Computed values

| Formula | Symmetry | Theory | Result |
|---|---|---|---|
| Ho2S3 | Pnma | DFT (r2SCAN) | ⟨q_Bader⟩(Ho) 1.96 e; ⟨q_Bader⟩(S) -1.30 e |
| HfCuGaGe | P4/nmm | DFT (r2SCAN) | real part of the dielectric constant at a wavelength of 633 nm -3.8; ε″(633 nm) 14 |
| UCl4F | I4/m | r2SCAN+rVV10 | chlorine electric field gradient (Vzz) 5.26 ×10²¹ V/m²; quadrupole asymmetry parameter for chlorine 0.46; absolute value of the nuclear quadrupole coupling constant of chlorine 10.4 MHz; highest-frequency Cl NQR line 5.37 MHz; fluorine electric field gradient (Vzz) 6.66 ×10²¹ V/m²; quadrupole asymmetry parameter for fluorine 0.00 |
| La6Ge2SiSe3 | C2/m | hybrid DFT (HSE06) | calculated band gap Eg 0.00 eV |
| BaYPuO6 | P-31c | DFT (r2SCAN) | formation energy relative to the convex hull 62 meV atom⁻¹; cohesive energy (E_coh) 5.97 eV atom⁻¹; mass per unit volume 5.93 g/cc; formation energy per atom including spin-orbit coupling -3.105 eV atom⁻¹ |
| K3Ce2PuTe6 | C2/m | hybrid DFT (HSE06) | calculated minimum direct energy gap 2.20 eV |
| Zr4Co3Rh | Pm | DFT (r2SCAN) | shear modulus G 44.1 GPa; E-modulus 119 GPa; Poisson ratio (ν) 0.35; mass per unit volume 8.00 g/cc; K 129 GPa; universal anisotropy index (5G_V/GR + KV/KR − 6) 0.73 |
| C13H13BrF3NO5 | P-1 | r2SCAN+rVV10 | hole effective mass along a direction 9° from [011] 8.2 m₀ |
| La3NiAl4 | Pmmn | DFT (r2SCAN) | reflectivity at 450 nm 55 %; reflectivity at 550 nm 58 %; reflectivity at 633 nm 57 %; reflectivity at 650 nm 58 % |
| AcAgF4 | P4/mmm | hybrid DFT (HSE06) | calculated minimum direct energy gap 4.64 eV; calculated E_gap with SO coupling 4.46 eV; calculated direct gap Eg,dir with spin-orbit coupling included 4.48 eV |
| C6H6N4S4 | C2/c | r2SCAN+rVV10 shifted to the HSE06 gap | n(0) 1.91; high-frequency dielectric constant ε∞ 3.65; refractive index at 589 nm 1.96; static electronic birefringence 0.317; birefringence (λ = 589 nm) 0.344; constringence 25 |
| Ca3Pt5Zn6 | Pmmn | DFT (r2SCAN) | g(EF) 0.37 per eV per atom |
| CuMg14FeO16 | Pmmm | r2SCAN+U | C11 301 GPa; C12 114 GPa; C13 116 GPa; C22 277 GPa; C23 116 GPa; C33 246 GPa |
| Li3Mo(PO4)2 | C2/m | r2SCAN+U | cell volume per atom 10.1 A^3/atom |
| Mn3OF5 | P1 | r2SCAN+U | largest local spin moment inside an integration sphere 4.21 μB |
| VNi4Ga | C2/m | DFT (r2SCAN) | reflectivity at 450 nm 63 %; reflectivity at 550 nm 67 %; reflectivity at 633 nm 63 %; reflectivity at 650 nm 62 % |
| Y2NbPt3Ge4 | P-4m2 | DFT (r2SCAN) | average atomic basin volume of yttrium from Bader analysis 15.8 Å3; average atomic basin volume of niobium from Bader analysis 16.2 Å3; average atomic basin volume of platinum from Bader analysis 24.1 Å3; average atomic basin volume of germanium from Bader analysis 17.0 Å3 |
| Cs2S | P63/mmc | r2SCAN+rVV10 | ΔE(VB1–VB2) 0.08 eV |
| KNd(SO4)2 | P-1 | DFT (r2SCAN) | potassium electric field gradient (Vzz) 2.04 ×10²¹ V/m²; quadrupole asymmetry parameter for potassium 0.48; absolute value of the nuclear quadrupole coupling constant of potassium 2.98 MHz; highest-frequency K NQR line 1.54 MHz |
| CsGdTeS | P-6m2 | r2SCAN+rVV10 | cell volume per atom 33.9 A^3/atom |
| Mn4Al3 | C2/m | DFT (r2SCAN) | shear modulus G 56.6 GPa; E-modulus 136 GPa; Poisson ratio (ν) 0.20; mass per unit volume 4.94 g/cc; K 73.3 GPa; universal anisotropy index (5G_V/GR + KV/KR − 6) 2.1 |
| La5Co | C2/m | DFT (r2SCAN) | g(EF) 1.01 per eV per atom |
| Au2TlP | I-42d | r2SCAN+rVV10 shifted to the HSE06 gap | n(0) 4.36; high-frequency dielectric constant ε∞ 19.0; refractive index at 589 nm 4.06; static electronic birefringence 0.589; birefringence (λ = 589 nm) 1.187; direct optical absorption onset E_onset at 1 μm⁻¹ 1.04 eV |
| C11H18EuI2N4O3 | P-1 | r2SCAN+rVV10 | europium electric field gradient (Vzz) -12.0 ×10²¹ V/m²; quadrupole asymmetry parameter for europium 0.72; absolute value of the nuclear quadrupole coupling constant of europium 262 MHz; highest-frequency Eu NQR line 72.6 MHz |